First-principles data

Calculations on a single Pt adatom on Cu(111) with r²SCAN+rVV10 (remark: this method missed its lab check on metal adatoms) yield an adatom adsorption energy E_ads (gas-phase atom as zero, negative if bound) of -4.732 eV.
Calculations on a single Pt adatom on one layer of pseudomorphic Pt on Ru(0001) with r²SCAN+rVV10 (remark: this method missed its lab check on metal adatoms; the added element's arrangement is assumed) yield an adatom adsorption energy E_ads (gas-phase atom as zero, negative if bound) of -4.214 eV.